First-principles data

Within HISS, a sheet of SrGe2P2 in R-3m (1 layer) (remark: doubtful: this k-mesh is coarse for a metal) is found to have an ionization potential (IP) of 5.21 eV.
Within TASK, the (110) ordered AgCl$_{0.5}$Br$_{0.5}$ surface in I$\bar{4}$2d, No. 122 (6.4 Å slab) is found to have an ionization potential (IP) of 6.58 eV.
the (110) Mg$_{2}$ZnS$_{2}$Se surface in Cmc2$_{1}$, No. 36 (12.0 Å slab) was studied in GGA-PBEsol, where its ionization potential (IP) equals 6.41 eV.
Within rVV10, a sheet of InGa5Te4S2 in Cm (3 layers) (remark: doubtful) is found to have an ionization potential (IP) of 5.32 eV.
A sheet of Bi2Sb4Se3Te6 in Cm (1 layer) was studied in r2SCAN+D3(BJ) (remark: doubtful), where its ionization potential (IP) equals 5.25 eV.
Within PBEsol+D3, the (010) K$_{5}$H$_{3}$F$_{2}$ surface in C2/m, No. 12 (3.8 Å slab) is found to have an ionization potential (IP) of 3.11 eV.
Within PBEsol+D3(BJ), the (11$\bar{2}$0) ordered BaCd$_{0.5}$Zn$_{0.5}$OS surface in P3m1, No. 156 (10.2 Å slab) is found to have an ionization potential (IP) of 4.10 eV.
Within GGA-PBEsol, a slab cut parallel to the (010) plane of TiSiO$_{4}$ (slab thickness of about 9 Å, surface indexed in the ordered cell) is found to have an ionization potential (IP) of 7.73 eV.
Within v2-sregTM, the (010) SrS$_{3}$ surface in Aea2, No. 41 (12.1 Å slab) is found to have an ionization potential (IP) of 4.98 eV.
Within HSE, $\mathrm{V_{Te}}^{×}$ in a sheet of SnTeS$_{4}$ (simulation box of 36 atoms) is found to have an ionization potential (IP) of 6.49 eV.
A two-dimensional structure of ordered W$_{0.4}$Mo$_{0.6}$S$_{2}$ in Cm, No. 8 (1L nanosheet) was studied in r2SCAN+D3(BJ), where its ionization potential (IP) equals 6.05 eV.
A slab cut parallel to the (100) plane of Pb$_{4}$CdTe$_{5}$ (around 8 Å thick, {322} surface in the parent cubic setting) was studied in WC, where its ionization potential (IP) equals 4.52 eV.
Within HSE12, the (11$\bar{2}$0) Sr$_{2}$TeBr$_{2}$ surface in P$\bar{3}$m1, No. 164 (9.5 Å slab) is found to have an ionization potential (IP) of 5.75 eV.
Within GGA-PBEsol, the (001) ordered Sc$_{0.75}$Al$_{0.25}$N surface in Pmmn, No. 59 (12.3 Å slab) is found to have an ionization potential (IP) of 3.31 eV.
the (10$\bar{1}$0) K$_{2}$HfH$_{6}$ surface in P$\bar{6}$2m, No. 189 (5.4 Å slab) was studied in GGA-PBEsol, where its ionization potential (IP) equals 3.80 eV.
the (10$\bar{1}$0) CaAuSb surface in P6$_{3}$mc, No. 186 (4.0 Å slab) was studied in HSE, where its ionization potential (IP) equals 3.72 eV.
Within LDA, the (100) ordered ZnS$_{0.6}$Se$_{0.4}$ surface in Imm2, No. 44 (7.7 Å slab) is found to have an ionization potential (IP) of 6.15 eV.
Within r²SCAN, the (100) KGeNO surface in Pca2$_{1}$, No. 29 (8.6 Å slab) is found to have an ionization potential (IP) of 4.87 eV.
Within HSE, the (11$\bar{2}$0) LaFeO$_{3}$ surface in R$\bar{3}$c, No. 167 (8.2 Å slab) is found to have an ionization potential (IP) of 4.57 eV.
A sheet of RhPoBr in C2/m (1 layer) was studied in r2SCAN+D3(BJ), where its ionization potential (IP) equals 5.31 eV.
Within GAM, the (110) surface of Ca2CdAs2 in Cmc21 (12.4 Å film) is found to have an ionization potential (IP) of 3.25 eV.
Within r²SCAN, the (100) surface plane of orthorhombic BeHgZn3Te5 in Imm2, no. 44 (8.5 Å film) is found to have an ionization potential (IP) of 5.19 eV.
In experiments on ZnSe (F-43m), the ionisation energy is 6.82 eV (vacuum-cleaved surface). The (11-20) surface of ZnSe in R3m (6.0 Å film) was studied in HSE, where its ionization potential (IP) equals 6.50 eV.
Within HISS, the (010) CdZn$_{2}$Te$_{3}$ surface in Imm2, No. 44 (6.6 Å slab) is found to have an ionization potential (IP) of 6.03 eV.